Simulation summary

## HfZr₂TiN₄ [Fmmm, no. 69]
r2SCAN+SOC results
remark: doubtful: it includes the strain energy of another functional's geometry
energy relative to the ordered Pmmm structure: -9.805 meV atom⁻¹

## SrAu4Sb4 [I4/m]
optB88-vdW results
remark: doubtful: it includes the strain energy of another functional's geometry
formation energy per atom: -0.2 eV atom⁻¹

## Hg₄Se₃S [Cc, no. 9]
r2SCAN+D3(BJ) results
median photon energy of the optical transitions: 4.205 eV
energy relative to the ordered Pm structure: -0.393 meV atom⁻¹

## Na₂ZrSO₆ [R3̄, no. 148]
PBEsol results
formation energy per atom: -2.0 eV atom⁻¹

## Ca₂CrVO₆ [C2/m, no. 12], lattice parameters set to Ca₂CrTaO₆ values
PBEsol+DMFT results
maximum long-time d-shell magnetic moment in the paramagnetic phase: 2.897 μ_B
instantaneous d-shell moment (maximum over sites): 3.076 μ_B

## InAl₂BP₄ [Imm2, no. 44]
MACE-MPA-0 (machine-learned potential) results
atomic volume: 20 Å³/atom

## Ni₂AgCu₆Sn₃ [Imm2, no. 44], 5 GPa
SG4 results
density of states within about 0.4 eV of the Fermi energy: 0.386 states/eV per atom

## Y₂S₃ [Fddd, no. 70], lattice parameters set to Sc₂S₃ values
r2SCAN results
median photon energy of the optical transitions: 6.019 eV

## Pb4Cd4Se2Te3S3 [Pm]
HSE06 results
remark: doubtful: the cells may differ in a second way, such as a distortion that only some of them made, so their differences needn't come from the stated change
computed E_gap: 1.1 eV

## CrPt6Cu [P4/mmm], P4/mmm order with 33% unlike pairs
LDA results
magnetic moment: 0.2 Bohr magnetons per atom

## CoPS [P21/c]
HSE06 results
onset energy of strong light absorption (abs. coeff. 10/μm): 2.416 eV
power reflection coefficient at 589 nm: 36.70 %
refractive index at 589 nm: 4.067
imaginary part of the refractive index at 589 nm: 0.168
refractive index at 193 nm: 2.386
imaginary part of the refractive index at 193 nm: 1.924

## La₇YO₁₂ [Pm, no. 6], (001) plane strained biaxially by -0.8%
SG4 results
computed direct band gap: 2.584 eV

## C₂₀H₈N₂S₄ [P2₁, no. 4], 1.5 GPa
r2SCAN+D3(BJ) results
remark: without LO-TO splitting
top zone-centre optical mode: 3268 cm-1

## C3H5N9 [P-1], +3% biaxial strain in the (001) plane, other dimensions held
HSEsol results
computed direct band gap: 4.869 eV
orientationally averaged effective hole mass (harmonic average): 5.577 mₑ

## Zn₆S₄SeTe [P3m1, no. 156]
HSE06 results
computed direct band gap: 1.240 eV

## CsKCa2As2 [P4mm]
LDA results
orientationally averaged effective hole mass (harmonic average): 0.772 mₑ